First-principles data

With r²SCAN, we obtain for Se at the As position in rhombohedral Al6N5As (R3) (1-in-4 replacement) a calculated largest gap near EF of 2.747 eV and a calculated E_gap (HOMO-LUMO) of 0.000 eV. With SCAN0, we obtain for In5Ga3P5Sb3 (P1) a calculated largest gap near EF of 1.329 eV and a calculated E_gap (HOMO-LUMO) of 1.329 eV. With HSE06, we obtain for Te at the S position (next to 2 As) in orthorhombic As2S5 (Fdd2) (10% Te-doped) a calculated largest gap near EF of 2.776 eV and a calculated E_gap (HOMO-LUMO) of 2.776 eV. Experiment gives undoped As2S5 (amorphous) an optical gap of 2.2 eV (optical absorption edge). With LDA, we obtain for Na at the Ge position in monoclinic Ge2N2O (Cm) (1-in-12 replacement) a calculated largest gap near EF of 1.952 eV and a calculated E_gap (HOMO-LUMO) of 0.000 eV. With HSE06, we obtain for a neutral vacancy on the F sublattice in trigonal GaBaNaF6 (P312) (27 atoms per supercell) a calculated largest gap near EF of 5.168 eV, a calculated E_gap (HOMO-LUMO) of 1.850 eV, a total magnetization of the cell of 1 μB and a maximum local spin moment of 0.148 μB. With LDA, we obtain for Ag at the Si position in Zn2SiO4-II (1-in-8 replacement) a calculated largest gap near EF of 1.518 eV and a calculated E_gap (HOMO-LUMO) of 0.333 eV. Experimentally, undoped Zn2SiO4 (willemite, R-3) has a band gap of 5.4 eV. With HSE06, we obtain for Zn at the Ga position (site 1 of 3) in monoclinic ordered Ga0.5Al0.5As0.5Sb0.5 (Cm) (1-in-9 replacement) (remark: doubtful: the k-mesh, or the interpolation on it, may be too coarse) a calculated largest gap near EF of 1.097 eV. With r²SCAN+rVV10, we obtain for Zn substituting for Ga (site 2 of 3) in InGa3Al4P8 (P1) (1 in 6) a calculated largest gap near EF of 1.671 eV and a calculated E_gap (HOMO-LUMO) of 0.000 eV.